DFT results

HSE gives a neutral selenium monovacancy (V_Se) (site 2 of 2) in Pt4SSe2Te5 (space group P3m1, No. 156) (36-atom simulation cell) a N(E) within ~0.4 eV of EF of 0.311 states/eV per atom.
HISS predicts that aluminum incorporated on the silver sublattice (Al_Ag) in phi-In2Ag (space group I4/mcm, No. 140) (1/8 substitution) has a N(E) within ~0.4 eV of EF of 0.311 states/eV per atom.
DFT-LDA gives antimony incorporated on the scandium sublattice (Sb_Sc) (15-fold site) in Sc5Si3 (space group P63/mcm, No. 193) (1/20 substitution) a N(E) within ~0.4 eV of EF of 0.697 states/eV per atom.
GGA-PBEsol gives CuCdSi2P4 (space group I-4, No. 82) a N(E) within ~0.4 eV of EF of 0.448 states/eV per atom, a Hill shear modulus of 27.62 GPa, an E_Hill of 75.28 GPa, a largest normal-mode wavenumber at the simulation cell's Brillouin-zone center of 465.7 1/cm, an E_mix (ref. CuSiP2 and CdSiP2, both I-42d) of 32.17 meV per atom and an isotropic Poisson ratio (VRH) of 0.363.
BEEF-vdW gives cadmium incorporated on the ruthenium sublattice (Cd_Ru) in SRO (space group I4/mcm, No. 140) (1/8 substitution) a N(E) within ~0.4 eV of EF of 0.395 states/eV per atom, a degree of spin polarisation around EF of -14.56 %, a total spin magnetic moment of the cell of 15.51 μB and a largest atomic spin magnetic moment of 1.661 μB.
r²SCAN predicts that ruthenium incorporated on the niobium sublattice (Ru_Nb) in Nb3S4 (space group P63/m, No. 176) (1/12 substitution) has a N(E) within ~0.4 eV of EF of 0.351 states/eV per atom.
r²SCAN predicts that neutral palladium on the bismuth site (Pd_Bi) (4-fold site) in Sr2Pd4GeBi3 (space group P-4m2, No. 115) (30-atom simulation cell) has a N(E) within ~0.4 eV of EF of 0.495 states/eV per atom.
rev-vdW-DF2 predicts that a neutral Pd vacancy in Y7Pd2Se2 (space group Imm2) (33-atom cell) has a N(E) within ~0.4 eV of EF of 0.975 states/eV per atom.
mBEEF gives a neutral tin monovacancy (V_Sn) (next to 1 Ge and 3 Sn) in Sn2GeSi (space group P63mc, No. 186) (32-atom simulation cell) a N(E) within ~0.4 eV of EF of 0.260 states/eV per atom.
r²SCAN predicts that a neutral indium monovacancy (V_In) (site 3 of 3) in AlIn3N3As (space group Pm, No. 6) (32-atom simulation cell) has a N(E) within ~0.4 eV of EF of 0.195 states/eV per atom.
DFT-LDA predicts that palladium incorporated on the silicon sublattice (Pd_Si) in dihafnium silicide (space group I4/mcm, No. 140) (1/8 substitution) has a N(E) within ~0.4 eV of EF of 0.659 states/eV per atom.
r2SCAN+SOC gives Cu substituting for Ir (site 1 of 3) in Ir3PtGe4 (space group Pm) (1 in 12) a N(E) within ~0.4 eV of EF of 0.254 states/eV per atom.